Ba2NiTe4O10Cl2 (P-1), neutral chlorine vacancy defect, 38-atom supercell | r2SCAN+rVV10 | total spin moment per cell: 3 μ_B | maximum local spin moment: 1.652 μ_B
BeZnI4 (I222) | HSE06+D3 | calculated maximum gap around the Fermi energy: 4.354 eV | calculated electronic gap between occupied and empty levels: 4.354 eV
HfTaCN(11-20) (P3m1), 9.3 Å thick film | r2SCAN+D3(BJ) | calculated band gap: 0.0 eV
Pd2Te3 (R-3m), neutral palladium vacancy defect, 35-atom supercell, Te-rich conditions | r2SCAN meta-GGA | E_f: 0.1 eV
KIrS2(11-20) (P-3m1), 7.3 Å thick film | HSE12+SOC | calculated band gap: 1.8 eV
TaMoAs2 (P-3m1), Nb substituting for Mo, 1 in 9 | r2SCAN meta-GGA | lattice constant a: 3.365 Å | length of lattice vector c: 6.850 Å | average bond length at the dopant site (6 nearest neighbors): 2.590 Å | relative change in volume per atom: 0.452 %
anti-ThCr2Si2-type La2BiO2, niobium substitutional on lanthanum, 1-in-10 replacement | r2SCAN meta-GGA | N(E) within ~0.4 eV of EF: 0.284 states/eV per atom
Co2NiB (C2) | HISS | N(E) within ~0.4 eV of EF: 0.163 states/eV per atom | spin polarisation in the vicinity of the Fermi level: 19.69 % | maximum local spin moment: 2.117 μ_B
MgZn3Sn2O8 (C2/m), neutral zinc vacancy defect (6-fold site), 28-atom supercell, referenced to the pure elements | r2SCAN+D3(BJ)-ATM | E_f: 6.3 eV
CrAl12(001) (Im-3), 7.5 Å thick film | HSE06 hybrid DFT (remark: doubtful: it includes the strain energy of another functional's geometry) | surface energy: 1.0 J/m^2
Ta2RuN3(10-10) (P-62m), 4.4 Å thick film | mBEEF | electron work function: 4.7 eV
Be2Hf (P6/mmm), neutral hafnium vacancy defect, 36-atom supercell | GAM | N(E) within ~0.4 eV of EF: 0.531 states/eV per atom
SnS2 (I41/amd), Ge substituting for S, 1 in 16 | DFT-LDA (remark: doubtful: it includes the strain energy of another functional's geometry) | substitutional energy: 2.6 eV
LaAu10Ag2 (P-1) | HISS | N(E) within ~0.4 eV of EF: 0.243 states/eV per atom
K3Na3Nb8P5O35 (R32), chlorine substitutional on oxygen (site 6 of 7), 1-in-35 replacement | TM (remark: doubtful: it includes the strain energy of another functional's geometry) | substitutional energy: 3.6 eV
Zr2TaSe6 (R-3) | vdW-DF2 | volume per atom: 27 Å3/atom
Ni3B (trinickel boride) (Cmcm), zinc substitutional on nickel (14-fold site), 1-in-18 replacement | DFT (PBEsol) | N(E) within ~0.4 eV of EF: 0.770 states/eV per atom
CaRhSn2(001) (Cmcm), 3.7 Å thick film | DFT (PBEsol) | N(E) within ~0.2 eV of EF: 1.084 states/eV per atom
MgCu2SiS2Se2 (C2), As substituting for S, 1 in 8 | HSE06 hybrid DFT | calculated maximum gap around the Fermi energy: 1.764 eV | calculated electronic gap between occupied and empty levels: 0.000 eV
MoRu2Ni2 (I4mm) | SevenNet-0 (machine-learned potential) | lowest optical phonon frequency at Γ (imaginary shown as negative): 87.73 cm^-1
Ta2Nb2CN3(11-20) (P-3m1), 6.1 Å thick film | HSE06 hybrid DFT (remark: doubtful: it includes the strain energy of another functional's geometry) | surface energy: 2.6 J/m^2
Pb4CdS5(110) (I4), 6.5 Å thick film | r2SCAN+rVV10+SOC | electron affinity: 3.2 eV
Ba2TiO4 (P21/c), Rb substituting for Ba (6-fold site), 1 in 8 | HISS | calculated maximum gap around the Fermi energy: 3.202 eV | calculated electronic gap between occupied and empty levels: 3.061 eV | total spin moment per cell: 1 μ_B | maximum local spin moment: 0.634 μ_B
BaSc4Al5 (P4/mmm) | HSE03 | calculated band gap: 0.0 eV
W3VSe8 (P-6m2) | rev-vdW-DF2 | N(E) within ~0.4 eV of EF: 0.204 states/eV per atom | spin polarisation in the vicinity of the Fermi level: -12.20 % | maximum local spin moment: 0.817 μ_B
CaZnPH(11-20) (P6_3mc), 6.0 Å thick film | HSE06 hybrid DFT | VBM depth below vacuum: 4.7 eV
SnGe4Se4Te(11-20) (R3m), 4.0 Å thick film | HSE06 hybrid DFT | surface energy: 0.1 J/m^2
In2Al4Te5Se (Cm) | PET-OMAD-S+D3(BJ) (machine-learned potential) | VRH shear modulus G: 17.96 GPa | Young's modulus E in the Hill approximation: 44.95 GPa | maximum zone-centre phonon frequency ω_max of the modelled cell: 424.6 cm^-1 | Poisson's ratio (Hill): 0.252
BaAl2Se2Te2 (Cccm), neutral Al vacancy, 28-atom cell, from the pure elements | r2SCAN meta-GGA | E_f: 3.9 eV
SrAl2O4 (strontium monoaluminate) (Ama2), nitrogen substitutional on oxygen (site 1 of 3), 12.5% N doping | r2SCAN+SOC | calculated electronic gap between occupied and empty levels: 1.354 eV
CrPd3Cu3(0001) (P6_3/m), 4.4 Å thick film | DFT (PBEsol) (remark: not the ground state) | surface energy: 1.6 J/m^2
YbH2O2Cl(010) (P2_1/m), 7.0 Å thick film | r2SCAN meta-GGA (remark: doubtful) | calculated band gap: 0.0 eV